DFT results

CoSi₂ [No. 225], CaF2-type, [110] compression, all other stresses relaxed to zero; DFT-r2SCAN (remark: not checked against measurements; in r2SCAN an instability sets in before the peak); ideal strength in compression (first peak of true stress vs. strain) 24.2 GPa; engineering compression strain ε_peak corresponding to the peak stress 20 %; σ_ideal/E 0.111
amorphous Ga-Zn oxide (Ga:Zn = 1:5), O atom (neighbours Ga at 1.83 Å (which has 3 O), Zn at 1.99 Å (4 O), Zn at 2.17 Å (5 O), Zn at 2.29 Å (5 O); 2.86 Å from the defect) at an O vacancy (charge +1; the missing O was bonded to 1 Ga and 3 Zn; nearest metals Ga at 1.5 Å, Zn at 1.9 Å, Zn at 2.2 Å, Zn at 2.3 Å and Zn at 3.4 Å); HSE06 on r²SCAN geometries (remark: a learned potential made the glass; this form is never the stable one in HSE06); s-orbital spin population in the atom's PAW sphere 0.004 electrons; p-orbital spin population in the atom's PAW sphere 0.068 electrons
Ge-alloyed polar Pca2₁ ZrO₂ with Ge on 6.25% of cation sites, film orientation (111), biaxial strain -1%, alloy model: one Zr₃₀Ge₂O₆₄ SQS, domain state: single, tensor axes: 1 = long axis, 3 = P direction from the fluorite reference; r²SCAN+rVV10 (remark: not checked against measurements); elastic stiffness constant C44 81 GPa; elastic stiffness constant C55 68 GPa; elastic stiffness constant C66 108 GPa
gaseous OsO3F2, name: difluorotrioxoosmium; ωB97M-V//ωB97X-D3(BJ); negative-ion energy change on relaxing from the neutral's geometry -0.31 eV
layered hexagonal (held flat) AlN with Gd on 8.33% of the cation sites, clamped to the wurtzite phase's (0001) plane at 0% biaxial strain, one quasi-random Al44Gd4N48 cell; HSE06 on r²SCAN+rVV10 geometries (remark: not checked against measurements); energy above the wurtzite film 420.5 meV per formula unit
Al3V [I4/mmm], 0.2 at.% excess Al, D022 structure; r²SCAN + transition-state theory with r²SCAN vibrations (remark: this method missed its lab check on diffusion in compounds; uses lower magnetic states in which it wasn't relaxed; a lower path may exist); in-plane (basal) diffusion activation energy Q of V at 300 °C (net atomic transport, not tracer) 3.77 eV; log10 D of V (D in cm²/s, net transport, not tracer) at 100 °C, perpendicular to the c axis -52.7; log10 D of V (D in cm²/s, net transport, not tracer) at 300 °C, perpendicular to the c axis -34.9; log10 D of V (D in cm²/s, net transport, not tracer) at 400 °C, perpendicular to the c axis -30.0; D_0 of V for net transport (not tracer), ⟂ c 0.02 cm²/s; activation volume for net-transport (non-tracer) diffusion of V in the basal plane 0.47 atomic volumes
encounter complex of Zn(C₂H₅)₂ and (CH₃)₂NNH₂ in the gas-phase protolysis yielding Zn(CH₃N(CH₃)NH)(C₂H₅) and C₂H₆, singlet state; ωB97X-D3(BJ); entropy with respect to the infinitely separated reactants (298 K, 1 bar) -176.1 J/(mol K); Σq_Hirshfeld (atoms of reactant 1) -0.15 e
reduced-density amorphous InGaZnO₄ (ρ = 5.53 g cm⁻³), In atom (bonded to 5 O; 3.57 Å from the defect) at an O vacancy holding one H (charge -1; as H on metal; the missing O was bonded to 2 In and 1 Zn; nearest metals In at 2.0 Å, In at 2.1 Å, Zn at 2.7 Å, Zn at 3.5 Å and In at 3.6 Å); DFT-r2SCAN (remark: such values missed their lab check, which had only other elements; a learned potential made the glass; it may ionize in a larger cell; metals trap two of the electrons, and in HSE06 such forms are almost never as stable as charge +1; the sign means little, as η is near 1); ¹¹⁵In nuclear quadrupole coupling constant (C_Q) 383 MHz; asymmetry parameter of the nuclear quadrupole interaction 0.93
gas-phase dissociation GeH3(vinyl) → GeH3 + C2H3; r²SCAN-D4//ωB97X-D3(BJ) (remark: not checked against measurements); energy required to break the bond at T = 0 K 3.37 eV
SiMe3Cl adsorbed on TiN(111), with a full layer of O in the places of the next N, and H on one O in three, coverage 1.08 per nm², intact; r²SCAN+rVV10 (remark: an idealized termination); shortest H-bond distance r(H···Cl), surface O-H donor 2.25 angstrom; largest Si-Cl bond length change, adsorbed minus free molecule 0.024 angstrom
second intermediate in the aqueous cleavage of the Si-N bond of Si(NH2)2F-N(SiH3)2 (a cluster model of silicon nitride) by water, 3 further explicit waters, in pure water, associative path; at this point: adduct; ωB97M-V/SMD//B3LYP-D4; Wiberg bond index of the Si–N bond to the leaving group 0.68; intrinsic atomic orbital partial charge on the central silicon atom 1.80 e; IAO partial charge of the leaving nitrogen atom -1.34 e; Wiberg bond index (WBI) for the new Si-O bond 0.70
amorphous In-Ga-Zn-O (In:Ga:Zn = 2:1:2), mean spectrum of 32 random O atoms, defect-free, 1 eV broadening, energy axis calibrated against the measured ZnO peak; r²SCAN with a full core hole (remark: such values missed their lab check; a learned potential made the glass); O K-edge absorption onset at a cross section of 0.25 Mb 531.81 eV; spectral centroid E_c of the oxygen K-edge absorption in the range 528 to 548 eV 538.48 eV; O K-edge NEXAFS peak energy (sole peak) 534.4 eV
3C-SiC [F-43m], interstitial Ni, in the growth that favours it most, with chemical potentials relative to the elements of -0.49 eV for Ni; r²SCAN with HSE06 band edges (remark: a lower state may be missing; not checked against measurements); defect formation energy of the +2 charge state for E_F at the valence band edge 3.34 eV; defect formation energy of the +1 charge state for E_F at the valence band edge 3.52 eV; defect formation energy of the 0 charge state for E_F at the valence band edge 4.21 eV; formation energy for E_F in the middle of the band gap 4.21 eV
CH₃NH₂ adsorbed on the Al/Ir termination of IrAl(110); detailed balance with unit sticking on optB88-vdW//rev-vdW-DF2 (remark: the same calculation in rev-vdW-DF2 missed its lab check on binding energies); log10(k_d/s⁻¹) for desorption at 200 °C 6.1; log10(k_d/s⁻¹) for desorption at 300 °C 7.9; log10(k_d/s⁻¹) for desorption at 400 °C 9.2
monoclinic ZrO2 [P21/c], N on O's site, threefold O site, charge -1, no free-carrier scattering, 1e20 defects/cm³, axes a < b < c; HSE06 (partly with r²SCAN force constants) + T-matrix and Boltzmann transport (remark: the same calculation in r2SCAN missed its lab check on dopants that give free carriers; the defect's scattering is probably a little low; the host's anharmonic force constants fit less well than usual); κ_L along a at 300 K 10.6 W m⁻¹ K⁻¹; b-axis lattice thermal conductivity κ_lat at 300 K 12.7 W m⁻¹ K⁻¹; lattice contribution to the thermal conductivity normal to both the a and b axes at 300 K 9.31 W m⁻¹ K⁻¹
interstitial O₂ in a-InGaZnO with In:Ga:Zn = 10:1:1, at a site beside a void where it rests at charge 0 as a triplet O2 molecule, with O bonded to In at 2.61 Å, and O bonded to Zn at 2.40 Å; DFT-r2SCAN (remark: a learned potential made the glass; not checked against measurements, and a related check on crystals missed; one site in one model); (-/0) thermodynamic transition level below the conduction band edge 0.37 eV
quartz (SiO₂) [No. 154], C_O defect, charge 0, spin 1, about C1 symmetry, nucleus: Si with 3 O at 1.61 to 1.62 Å and 1 C at 1.79 Å, 1.79 Å from the atom with the most spin, the lower in isotropic coupling's size of 2 such; DFT-HSE06 (remark: the isotropic part lacks core polarization); smallest-magnitude principal value of the ²⁹Si hyperfine tensor 25.2 MHz; ²⁹Si A-tensor principal component of second-largest magnitude 27.2 MHz; largest-magnitude principal value of the ²⁹Si hyperfine tensor 31.4 MHz
gas-phase reaction GaHF2 → GaHF + F; ωB97M-V//PBE0-D3(BJ) (remark: not checked against measurements); bond dissociation energy at 298 K (as an enthalpy) 527.7 kJ mol⁻¹; Δ_rG (298 K, 1 bar) 486 kJ mol⁻¹; Δ_rG (500 K, 1 bar) 457 kJ mol⁻¹; Δ_rG (700 K, 1 bar) 429 kJ mol⁻¹
lone bismuth atom on a free-standing one-layer 1H-WSe₂ membrane with one missing Se atom in the top face; RPBE on r²SCAN+rVV10 geometries (remark: the same calculation in r2SCAN+rVV10 missed its lab check); E_ads at the most favorable site, referenced to the isolated atom, positive for binding 1.92 eV; transition-state energy relative to the isolated atom, for passage through the sheet 5.48 eV; energy at the most stable site relative to an adatom on the pristine sheet -1.99 eV; transition-state energy for passing through the sheet, relative to an adatom on the pristine sheet 5.42 eV
antipolar orthorhombic (Pbca) Hf0.5Zr0.5O2 with Ca on 3.12% of the cation sites and compensating vacancies on 1.56% of the O sites, clamped to the polar phase's (001) plane at -2% biaxial strain, in its own lowest orientation, one quasi-random Zr16Hf15CaO63 cell; r²SCAN+rVV10 (remark: not checked against measurements); minimum pseudocubic lattice parameter 4.944 angstrom; second-longest pseudocubic lattice parameter 5.148 angstrom; longest pseudocubic lattice constant 5.257 angstrom
ordered Hf₀.₅Zr₀.₅O₂ [No. 65], Al_Hf defect; DD-RSH-CAM (remark: this charge state isn't settled); nearest-neighbour distance d_NN of Al (neighbour: O), charge +3 1.72 angstrom; distance of the Al atom from the lattice site, charge +3 0.57 angstrom; nearest-neighbour distance d_NN of Al (neighbour: O), charge +2 1.80 angstrom; distance of the Al atom from the lattice site, charge +2 0.33 angstrom; nearest-neighbour distance d_NN of Al (neighbour: O), charge 0 1.90 angstrom; distance of the Al atom from the lattice site, charge 0 0.12 angstrom
scission of surface-bound RuH₂(PF₃)₂ into surface-bound RuH₂(PF₃) and PF₃ on Ru(0001); RPBE//rev-vdW-DF2 (remark: this method puts whole depositions too far uphill; a ligand is bound by another atom than usual); reaction energy relative to isolated adsorbed species, without coadsorbate interactions -0.19 eV
clean β-Si₃N₄(0001) surface, O atom (bonded to C, and to Si of the surface) of intact adsorbed CO, 0.67 nm⁻² coverage; r²SCAN ΔSCF on r²SCAN+rVV10 geometries (remark: not checked against measurements; the surface is metastable, as it has a lower form; less sure, as electrons probably drifted into a level that the hole pulls down); O 1s binding energy minus that of O bonded to C in gaseous CO -4.13 eV; O 1s core-level shift minus its initial-state part, relative to O bonded to C in gas-phase CO -3.69 eV
the reaction CH3CH(CH3)NCHCHNC(CH2)CH3* → CH3CH(CH3)NCHCNC(CH2)CH3* + H* on Ni-terminated δ-Ni2Si(100) (axes b < a < c); r²SCAN+rVV10//rev-vdW-DF2 (remark: the same calculation in rev-vdW-DF2 missed its lab check); forward barrier E_a,fwd, referenced to the adsorbed reactant 0.99 eV; apparent activation energy relative to the gas-phase reactant -2.56 eV